With HISS, we obtain for YNiB2 (space group Amm2, orthorhombic) (P = 6 GPa) a theoretical energy band gap of 0.00 eV. With GGA-PBEsol, we obtain for VRuF6 (space group R-3, rhombohedral) a theoretical energy band gap of 0.00 eV. With HSE, we obtain for Ag2MnPbTe4 (space group I-42m, tetragonal) a theoretical energy band gap of 0.00 eV. Calculations on B1 SrSe (biaxial ε∥ = -2.4%, (001) plane) with mBEEF yield a theoretical energy band gap of 2.97 eV. Measurements on unstrained SrSe (NaCl structure, Fm-3m) find a band gap of 3.81 eV (2 K, indirect, X-Gamma).